amorphous In-Ga-Zn oxide (In:Ga:Zn = 1:1:2), O atom (bonded to 2 In and 2 Zn at 1.94 to 2.13 Å), defect-free, quenched sample 6 / r2SCAN with semicore states (remark: such values missed their lab check; a learned potential made the glass) / nuclear quadrupole coupling constant C_Q of ¹⁷O 2.09 MHz
amorphous InGaZnO4 with a low mass density of 5.53 g cm⁻³, O atom (bonded to 5 Zn; 3.41 Å from the defect) at interstitial H (charge +1; as a hydroxyl; nearest metals Zn at 2.5 Å, In at 2.6 Å, Zn at 2.6 Å, Ga at 2.7 Å and Zn at 2.9 Å) / HSE06 on r2SCAN geometries (remark: such values missed their lab check; a learned potential made the glass; the structure isn't a minimum in HSE06; includes a lasting rearrangement of the glass) / nuclear quadrupole coupling constant C_Q of ¹⁷O 2.40 MHz